Computed values

* TiO2(B) (space group C2/m), (100) surface, 11.8 Å film: LDA calculated VBM–CBM gap 2.67 eV; vs experimental value: TiO2 (TiO2 (B), C2/m): band gap 3.0 eV (n-type)
* monoclinic GeSi<sub>2</sub>N<sub>4</sub> (space group P2<sub>1</sub>/m, No. 11), (010) slab, 7.4 Å thick layer: GGA-PBEsol calculated VBM–CBM gap 1.03 eV
* rhombohedral Hf<sub>3</sub>ZrMoWN<sub>6</sub> (space group R3, No. 146): LDA calculated VBM–CBM gap 0.00 eV
* monoclinic SnGeBi<sub>4</sub>Se<sub>8</sub> (space group Cm, No. 8): HSE calculated VBM–CBM gap 0.23 eV